gas-phase dissociation SeMe(vinyl) → Se(vinyl) + CH3 / CCSD(T)//ωB97X-D3(BJ) (remark: not checked against measurements) / bond dissociation energy (BDE) at 0 K 2.60 eV
N + O system (two neutral atoms in free space), lowest state found, a positive value means O is the positive end of the dipole / scalar-relativistic r2SCAN / dipole moment function μ(R) at R = 0.25 Å -0.42 D / dipole moment function μ(R) at R = 0.3 Å -0.43 D / dipole moment function μ(R) at R = 0.35 Å -1.01 D / dipole moment function μ(R) at R = 0.4 Å -1.25 D / dipole moment function μ(R) at R = 0.45 Å -1.50 D / dipole moment function μ(R) at R = 0.5 Å -1.68 D